lithium niobite (LiNbO₂) (P6₃/mmc) was studied in r2SCAN+rVV10, where its bulk modulus equals 171 GPa.

Within r2SCAN meta-GGA, Na₂Pb₂Ge₂O₇ (P3̄) is found to have a volume of 15.3 Å³ per atom.

Mg2TeSe (R3m) was studied in r2SCAN meta-GGA, where its volume equals 29.9 Å³ per atom.

Within r2SCAN meta-GGA, AgSn₂Te₃ (P3̄m1) is found to have a shear modulus of 18 GPa and a Young's modulus of 49 GPa.